Computed values

Zr₃Si₄C₇ in R3m was studied in SevenNet-0 (machine-learned potential) (remark: without LO-TO splitting), where its highest-frequency Γ mode without LO–TO splitting equals 841 cm^-1.
UCu2Si2 in P4/nmm was studied in MACE-MPA-0 (machine-learned potential) (remark: without LO-TO splitting), where its highest-frequency Γ mode without LO–TO splitting equals 352 cm^-1.
ordered Mg₀.₅Zn₀.₅S in P-4m2 was studied in vdW-DF3-opt2 (remark: without LO-TO splitting), where its highest-frequency Γ mode without LO–TO splitting equals 350 cm^-1.
barium manganese silicide (BaMn₂Si₂) in I4/mmm was studied in MACE-MPA-0 (machine-learned potential) (remark: doubtful: it relaxed to a cell whose proportions differ from the given one's by over 8%; without LO-TO splitting), where its highest-frequency Γ mode without LO–TO splitting equals 319 cm^-1.
magnesium zirconium ruthenium germanide (Mg₂ZrRu₄Ge) in P4/mmm was studied in DFT (PBEsol) (remark: without LO-TO splitting), where its highest-frequency Γ mode without LO–TO splitting equals 352 cm^-1.
Within PET-OMat-S (machine-learned potential), In₂NiAu₃Sn₃ intermetallic in P3m1 (remark: without LO-TO splitting) is found to have a highest-frequency Γ mode without LO–TO splitting of 167 cm^-1.
HfMo₃C₂N₂ in R-3m was studied in DFT (PBEsol) (remark: without LO-TO splitting), where its highest-frequency Γ mode without LO–TO splitting equals 676 cm^-1.
Pt₃AgRh₄ intermetallic in P2/m was studied in PET-OMat-S (machine-learned potential) (remark: without LO-TO splitting), where its highest-frequency Γ mode without LO–TO splitting equals 226 cm^-1.
Ni₂Pt₇ intermetallic in Fmmm was studied in PET-OMat-S (machine-learned potential) (remark: without LO-TO splitting), where its highest-frequency Γ mode without LO–TO splitting equals 204 cm^-1.
Within Stillinger-Weber (force field), HgZnSSe in R3m (+3% equibiaxial strain in (0001)) (remark: without LO-TO splitting) is found to have a highest-frequency Γ mode without LO–TO splitting of 405 cm^-1.
Within PET-OMat-S (machine-learned potential), AgCuHgGeTe₄ in Ama2 (remark: without LO-TO splitting) is found to have a highest-frequency Γ mode without LO–TO splitting of 179 cm^-1.
Within DFT (PBEsol), CoAuCu2In8 in I4/mmm (remark: without LO-TO splitting) is found to have a highest-frequency Γ mode without LO–TO splitting of 204 cm^-1.
Within PET-OMat-S (machine-learned potential), Ag₄SnSiS₆ in Cm (remark: without LO-TO splitting) is found to have a highest-frequency Γ mode without LO–TO splitting of 515 cm^-1.
palladium platinum silicide (PdPtSi₂) in P4mm was studied in DFT (PBEsol) (remark: without LO-TO splitting), where its highest-frequency Γ mode without LO–TO splitting equals 374 cm^-1.
Within MACE-MPA-0 (machine-learned potential), Rh₅Pd₂Zn intermetallic in I4/mmm (remark: without LO-TO splitting) is found to have a highest-frequency Γ mode without LO–TO splitting of 207 cm^-1.
FeGa₅ intermetallic in I4/mcm was studied in DFT (PBEsol) (remark: without LO-TO splitting), where its highest-frequency Γ mode without LO–TO splitting equals 334 cm^-1.